BaRhGa (space group P4/nmm) by PBE -> computed band gap 0.00 eV